When TiAlO3 (R3c) is calculated with MACE-MPA-0 (machine-learned potential), the elastic modulus C44 is 74.76 GPa.

We ran GGA-PBE on VCoSi (F-43m) and found that its elastic modulus C44 is 112.2 GPa.

We ran GGA-PBEsol on InGaO3 (R-3, no. 148) and found that its elastic modulus C44 is 67.85 GPa, its ν_H is 0.326, its polycrystalline longitudinal sound velocity is 6.467 km/s, its transverse sound velocity v_t of the polycrystalline aggregate is 3.287 km/s and its elastic-constant Debye temperature T_D is 490.2 K.

We ran MACE-MPA-0 (machine-learned potential) on ScZnAlO4 (R3m, no. 160) and found that its elastic modulus C44 is 50.35 GPa, its ν_H is 0.428, its polycrystalline longitudinal sound velocity is 6.588 km/s, its transverse sound velocity v_t of the polycrystalline aggregate is 2.333 km/s and its elastic-constant Debye temperature T_D is 348.5 K.

We ran SevenNet-0 (machine-learned potential) on ScIn3O6 (R3, no. 146) and found that its elastic modulus C44 is 56.32 GPa, its ν_H is 0.338, its polycrystalline longitudinal sound velocity is 6.096 km/s, its transverse sound velocity v_t of the polycrystalline aggregate is 3.015 km/s and its elastic-constant Debye temperature T_D is 428.8 K.

When ordered Hf0.5Zr0.5N (P-6m2, no. 187) is calculated with SevenNet-l3i5 (machine-learned potential), the elastic modulus C44 is 118.6 GPa.